DFT results

At the transition-state theory on r2SCAN+rVV10 level, one CO2 molecule in porous low-k organosilicate glass (SiCOH) with two methyl groups per three Si atoms (simulated as Si₂₇C₁₈O₄₅H₅₄) (at one supercell's bottleneck, with a closest O–H contact of 2.54 Å and its centre 2.39 Å from the nearest atom of the empty host) (remark: not checked against measurements; the glass is a bond-switching model; may hold only below about 10^5 Pa; the gas only turns or shifts at the saddle; a lower path may be missing; the top is approximate, as no saddle converged; uncertain by an order of magnitude or more; a real film may be far more permeable) shows a log10 of the permeability in mol/(m s Pa) (that cell's, dilute gas, 25 °C) of -11.5.

At the transition-state theory on PBE0-D3(BJ) on r2SCAN+rVV10 geometries level, one HF molecule in densified amorphous SiO₂ network (remark: not checked against measurements; the glass is a bond-switching model; uncertain by an order of magnitude or more; a real film may be far more permeable; in some cells a lower path may be missing) shows a log10 of the permeability in mol/(m s Pa) (dilute gas, 200 °C, median over 5 cells) of -23.4, a log10 of the permeability in mol/(m s Pa) (dilute gas, 400 °C, median over 5 cells) of -21.0 and a log10 of the permeability in mol/(m s Pa) (dilute gas, 900 °C, median over 5 cells) of -18.5.

According to transition-state theory on r2SCAN on r2SCAN+rVV10 geometries, one Ar atom in non-crystalline Al₃O₃N (remark: not checked against measurements; a learned potential made the glass; uncertain by an order of magnitude or more; a real film may be far more permeable; in some cells one of the path's saddles is unconfirmed, so the barrier may be too low, or a lower path may be missing) has a log10 of the permeability in mol/(m s Pa) (dilute gas, 25 °C, median over 5 cells) of -113.5, a log10 of the permeability in mol/(m s Pa) (dilute gas, 200 °C, median over 5 cells) of -76.6 and a log10 of the permeability in mol/(m s Pa) (dilute gas, 400 °C, median over 5 cells) of -57.9.

At the transition-state theory on r2SCAN+rVV10 level, one He atom in hydrogenated amorphous silicon carbon nitride (SiCN:H) with 39 at.% H (model composition Si₃₆N₂₂C₂₈H₅₄) (at one supercell's bottleneck, with a closest He–H contact of 2.24 Å and its centre 2.11 Å from the nearest atom of the empty host) (remark: not checked against measurements; the glass is a bond-switching model; uncertain by an order of magnitude or more; a real film may be far more permeable) shows a log10 of the permeability in mol/(m s Pa) (that cell's, dilute gas, 25 °C) of -13.9, a log10 of the permeability in mol/(m s Pa) (that cell's, dilute gas, 200 °C) of -13.4 and a log10 of the permeability in mol/(m s Pa) (that cell's, dilute gas, 400 °C) of -13.2.

At the transition-state theory on r2SCAN+rVV10 level, one Ar atom in BSG (Si₃₀B₈O₇₂, B:Si = 4:15) (at the migration bottleneck of one glass model, inside a ring with 8 Si, 3 B and 11 O members, centred 1.92 Å from the nearest atom before gas insertion, tightest contact 2.67 Å from guest Ar to host O) (remark: not checked against measurements; the glass is a bond-switching model; may hold only below about 10^5 Pa; uncertain by an order of magnitude or more; a real film may be far more permeable) shows a log10 of the permeability in mol/(m s Pa) (that cell's, dilute gas, 25 °C) of -29.3.

At the transition-state theory on r2SCAN+rVV10 level, one H2 molecule in non-crystalline Si₃N₄ (at one supercell's bottleneck, with a closest H–N contact of 1.92 Å and its centre 1.38 Å from the nearest atom of the empty host) (remark: not checked against measurements; a learned potential made the glass; for the intact gas, which may also react with the glass; the gas reacts beyond the saddle; uncertain by an order of magnitude or more; a real film may be far more permeable) shows a log10 of the permeability in mol/(m s Pa) (that cell's, dilute gas, 25 °C) of -62.1, a log10 of the permeability in mol/(m s Pa) (that cell's, dilute gas, 200 °C) of -44.2, a log10 of the permeability in mol/(m s Pa) (that cell's, dilute gas, 400 °C) of -35.2 and a log10 of the permeability in mol/(m s Pa) (that cell's, dilute gas, 900 °C) of -26.0.

According to transition-state theory on rev-vdW-DF2 on r2SCAN+rVV10 geometries, one Xe atom in CH₂-bridged OSG (SiCOH) with CH₂ at 25% of the bridging sites (modeled as Si₃₂C₁₆O₄₈H₃₂) (remark: not checked against measurements; the glass is a bond-switching model; may hold only below about 10^4 Pa; uncertain by an order of magnitude or more; a real film may be far more permeable) has a log10 of the permeability in mol/(m s Pa) (dilute gas, 25 °C, median over 5 cells) of -40.8.

At the transition-state theory on r2SCAN on r2SCAN+rVV10 geometries level, one N2 molecule in H-free amorphous silicon oxycarbide with 9 at.% C (Si₄₂C₁₀O₆₄ model) (remark: not checked against measurements; the glass is a bond-switching model; for the intact gas, which may also react with the glass; uncertain by an order of magnitude or more; a real film may be far more permeable; in some cells the top is approximate, as no saddle converged) shows a log10 of the permeability in mol/(m s Pa) (dilute gas, 25 °C, median over 5 cells) of -30.4, a log10 of the permeability in mol/(m s Pa) (dilute gas, 200 °C, median over 5 cells) of -24.7, a log10 of the permeability in mol/(m s Pa) (dilute gas, 400 °C, median over 5 cells) of -21.8 and a log10 of the permeability in mol/(m s Pa) (dilute gas, 900 °C, median over 5 cells) of -18.6.

At the transition-state theory on r2SCAN on r2SCAN+rVV10 geometries level, one CO molecule in amorphous silicon nitride with 20 at.% incorporated H (SiN:H, simulated as Si₄₄N₆₂H₂₆) (remark: not checked against measurements; the glass is a bond-switching model; for the intact gas, which may also react with the glass; uncertain by an order of magnitude or more; a real film may be far more permeable; in some cells what the saddle joins is unconfirmed, or the gas reacts beyond the saddle) shows a log10 of the permeability in mol/(m s Pa) (dilute gas, 25 °C, median over 5 cells) of -66.4, a log10 of the permeability in mol/(m s Pa) (dilute gas, 200 °C, median over 5 cells) of -47.8 and a log10 of the permeability in mol/(m s Pa) (dilute gas, 400 °C, median over 5 cells) of -38.3.

At the transition-state theory on r2SCAN+rVV10 level, one N2 molecule in non-crystalline Al₂SiO₅ (remark: not checked against measurements; a learned potential made the glass; uncertain by an order of magnitude or more; a real film may be far more permeable; in some cells a lower path may be missing, or the top is approximate, as no saddle converged) shows a log10 of the permeability in mol/(m s Pa) (dilute gas, 25 °C, median over 5 cells) of -65.9, a log10 of the permeability in mol/(m s Pa) (dilute gas, 200 °C, median over 5 cells) of -47.4, a log10 of the permeability in mol/(m s Pa) (dilute gas, 400 °C, median over 5 cells) of -37.9 and a log10 of the permeability in mol/(m s Pa) (dilute gas, 900 °C, median over 5 cells) of -28.3.

At the transition-state theory on r2SCAN+rVV10 level, one Xe atom in Si₄₀O₄₀N₁₈C₁₀H₁₄ model of amorphous SiOCN with 11 at.% hydrogen (at the bottleneck in one glass model, encircled by 11 Si, 2 C, 2 N and 7 O atoms, centred 2.32 Å from the closest atom of the undistorted host, tightest contact 2.56 Å from guest Xe to host H) (remark: not checked against measurements; the glass is a bond-switching model; uncertain by an order of magnitude or more; a real film may be far more permeable) shows a log10 of the permeability in mol/(m s Pa) (that cell's, dilute gas, 200 °C) of -26.0 and a log10 of the permeability in mol/(m s Pa) (that cell's, dilute gas, 400 °C) of -22.6.

According to transition-state theory on r2SCAN+rVV10, one triplet O2 molecule in FSG dielectric (SiOF) with [F] = 7 at.% (Si₃₆F₈O₆₈) (at the bottleneck of one simulation cell, in a ring of 11 Si and 11 O, centered 2.22 Å from the nearest atom of the unperturbed glass, shortest O–O contact 2.60 Å) (remark: not checked against measurements; the glass is a bond-switching model; the search can miss sites where the gas takes an electron or reacts; uncertain by an order of magnitude or more; a real film may be far more permeable) has a log10 of the permeability in mol/(m s Pa) (that cell's, dilute gas, 25 °C) of -20.6, a log10 of the permeability in mol/(m s Pa) (that cell's, dilute gas, 200 °C) of -18.5, a log10 of the permeability in mol/(m s Pa) (that cell's, dilute gas, 400 °C) of -17.4 and a log10 of the permeability in mol/(m s Pa) (that cell's, dilute gas, 900 °C) of -16.1.

According to transition-state theory on r2SCAN+rVV10, one NH3 molecule in a-Si:H supercell of composition H₁₂Si₁₀₈ (hydrogen atomic fraction 10%) (bottleneck of a single cell, Si12 ring, center 2.25 Å from nearest unperturbed host atom, min. contact H–H 1.79 Å) (remark: not checked against measurements; a learned potential made the glass; bonds of the glass change; for the intact gas, which may also react with the glass; another electronic state may be lower; a lower path may be missing; uncertain by an order of magnitude or more; a real film may be far more permeable) has a log10 of the permeability in mol/(m s Pa) (that cell's, dilute gas, 200 °C) of -44.5 and a log10 of the permeability in mol/(m s Pa) (that cell's, dilute gas, 400 °C) of -35.9.

According to transition-state theory on r2SCAN+rVV10, one HF molecule in organosilicate glass (SiCOH) with one methyl group to three Si (modelled as Si30C10O55H30) (at one cell's bottleneck, centred 1.54 Å from the nearest atom of the undisturbed glass, closest contact H to O 2.21 Å) (remark: not checked against measurements; the glass is a bond-switching model; may hold only below about 10^3 Pa; uncertain by an order of magnitude or more; a real film may be far more permeable) has a log10 of the permeability in mol/(m s Pa) (that cell's, dilute gas, 25 °C) of -13.7.

At the transition-state theory on r2SCAN on r2SCAN+rVV10 geometries level, one CO2 molecule in organosilicate glass (SiCOH) with one methyl group to each Si (modelled as Si22C22O33H66) (remark: not checked against measurements; the glass is a bond-switching model; uncertain by an order of magnitude or more; a real film may be far more permeable; in some cells a lower path may be missing, or one of the path's saddles is unconfirmed, so the barrier may be too low, or the gas only turns or shifts at the saddle) shows a log10 of the permeability in mol/(m s Pa) (dilute gas, 25 °C, median over 5 cells) of -20.8, a log10 of the permeability in mol/(m s Pa) (dilute gas, 200 °C, median over 5 cells) of -18.6 and a log10 of the permeability in mol/(m s Pa) (dilute gas, 400 °C, median over 5 cells) of -17.4.

According to transition-state theory on r2SCAN on r2SCAN+rVV10 geometries, one N2 molecule in non-crystalline ZrO₂ (remark: not checked against measurements; a learned potential made the glass; for the intact gas, which may also react with the glass; uncertain by an order of magnitude or more; a real film may be far more permeable; in some cells one of the path's saddles is unconfirmed, so the barrier may be too low, or a lower path may be missing) has a log10 of the permeability in mol/(m s Pa) (dilute gas, 25 °C, median over 5 cells) of -104.6, a log10 of the permeability in mol/(m s Pa) (dilute gas, 200 °C, median over 5 cells) of -71.8 and a log10 of the permeability in mol/(m s Pa) (dilute gas, 400 °C, median over 5 cells) of -55.1.

According to transition-state theory on r2SCAN+rVV10, one NH3 molecule in hydrogenated amorphous silicon carbon nitride (SiCN:H) with 21 at.% H (model composition Si₄₆N₃₂C₂₆H₂₈) (bottleneck of one simulation box, ring composition Si8C3N5, nearest atom of the unperturbed glass 1.33 Å from the center, minimum guest–host separation r(H···H) = 1.70 Å) (remark: not checked against measurements; the glass is a bond-switching model; bonds of the glass change; for the intact gas, which may also react with the glass; counted from a lower form of the glass; a lower path may be missing; uncertain by an order of magnitude or more; a real film may be far more permeable) has a log10 of the permeability in mol/(m s Pa) (that cell's, dilute gas, 200 °C) of -44.3 and a log10 of the permeability in mol/(m s Pa) (that cell's, dilute gas, 400 °C) of -35.7.

According to transition-state theory on PBE0-D3(BJ) on r2SCAN+rVV10 geometries, one Cl2 molecule in glassy phosphosilicate network of composition Si₃₂P₄O₇₄ with 0.125 P atoms per Si (remark: not checked against measurements; the glass is a bond-switching model; uncertain by an order of magnitude or more; a real film may be far more permeable; in some cells what the saddle joins is unconfirmed, or the top is approximate, as no saddle converged, or the gas only turns or shifts at the saddle) has a log10 of the permeability in mol/(m s Pa) (dilute gas, 25 °C, median over 5 cells) of -42.7, a log10 of the permeability in mol/(m s Pa) (dilute gas, 200 °C, median over 5 cells) of -33.0, a log10 of the permeability in mol/(m s Pa) (dilute gas, 400 °C, median over 5 cells) of -28.0 and a log10 of the permeability in mol/(m s Pa) (dilute gas, 900 °C, median over 5 cells) of -22.9.

According to transition-state theory on r2SCAN+rVV10, one H2O molecule in non-crystalline Si₄O₅N₂ (at one cell's bottleneck, in a ring of 9 Si, 2 N and 7 O atoms, centred 2.12 Å from the nearest atom of the undisturbed glass, closest contact O to Si 2.03 Å) (remark: not checked against measurements; a learned potential made the glass; may hold only below about 10^2 Pa; for the intact gas, which may also react with the glass; a lower path may be missing; the top is approximate, as no saddle converged; uncertain by an order of magnitude or more; a real film may be far more permeable) has a log10 of the permeability in mol/(m s Pa) (that cell's, dilute gas, 25 °C) of -18.4.

According to transition-state theory on r2SCAN+rVV10, one CO2 molecule in borophosphosilicate glass (BPSG) with 3 B and 2 P atoms per 14 Si atoms (Si₂₈B₆P₄O₇₅ cell) (at the bottleneck window of one cell, a ring made up of 4 Si, 1 B, 2 P and 7 O, centered 1.7 Å from the nearest atom of the guest-free glass, shortest contact r(C···O) = 2.40 Å) (remark: not checked against measurements; the glass is a bond-switching model; uncertain by an order of magnitude or more; a real film may be far more permeable) has a log10 of the permeability in mol/(m s Pa) (that cell's, dilute gas, 200 °C) of -31.1, a log10 of the permeability in mol/(m s Pa) (that cell's, dilute gas, 400 °C) of -26.6 and a log10 of the permeability in mol/(m s Pa) (that cell's, dilute gas, 900 °C) of -22.0.